Calculated properties

WC predicts that a sheet of VSiTe (space group P4/nmm) (3 layers) has an E_vac − E_F of 4.51 eV.

MS-PBEl predicts that In6Ir4Ba (space group I-42m) has a calculated energy band gap of 0.00 eV.

r2SCAN+D3(BJ) gives Lu on the Mg site in rocksaline MoMgN2 (1 of 8 replaced) a substitution energy E_sub of 0.31 eV.

DFT-LDA gives the (110) surface of MgZnGa (space group C2/m) (11.1 Å film) (remark: doubtful) an electronic DOS in a window of about ±0.2 eV centered on the Fermi energy of 0.345 states/eV per atom.

PBEsol+DMFT predicts that NiCuSn4 (space group P4/mmm) has a maximum dynamically screened moment of a d shell in the paramagnetic state of 0.044 μB and a maximum short-time (τ = 0) d-shell moment of 0.950 μB.

r2SCAN meta-GGA gives a neutral Ir vacancy (site 1 of 3) in RuIr5 (space group Cmmm) (36-atom cell, Ru-rich) (remark: doubtful) a defect formation energy of 2.56 eV.

PBEsol+SOC gives CuPtCo (space group I4mm) a total magnetic moment per atom of 0.68 Bohr magnetons per atom.

DFT (PBEsol) predicts that Ni on the Co site in Co2PuSi2 (space group Fmmm) (1 of 12 replaced) has a cell length a of 5.384 Å, a b of 5.394 Å, a unit cell dimension c of 9.766 Å, an average bond length at the dopant site (4 nearest neighbors) of 2.280 Å and a per-atom volume change ΔV/V_0 of 0.097 %.